Task: estimate the HSE06 result for LaTeBr [Pnma, no. 62].
Answer: calculated min. direct gap 1.35 eV

Q: What does PBE give for CsNaAg4Te3 [P4/mmm, no. 123]?
A: The calculated min. direct gap is 0.44 eV.

Task: estimate the r²SCAN result for SrTe2 [I4/mcm, no. 140].
Answer: calculated min. direct gap 1.65 eV

Q: What does r²SCAN+rVV10 give for NdAlTeO6 [P312, no. 149] (remark: 4f levels left out)?
A: The calculated min. direct gap is 4.68 eV.